{"formula": "monoclinic InGaZnO4", "sg": "P2/m, monoclinic", "case": "Co_Ga defect, Ga and Zn ordered in rows, charge +1, spin 3/2, about Cs symmetry, nucleus: Co with 5 O at 1.84 to 1.96 Å, part of the defect and with the most spin", "xc": "HSE06 hybrid DFT", "remark": "transition-metal guests' couplings missed their lab check; the ground state is unsure; the orbital term is left out, and may be large", "principal ⁵⁹Co hyperfine value (smallest in size) [MHz]": 14.9, "principal ⁵⁹Co hyperfine value (middle in size) [MHz]": -159, "principal ⁵⁹Co hyperfine value (largest in size) [MHz]": -274, "core-polarization part of the isotropic ⁵⁹Co hyperfine coupling [MHz]": -213}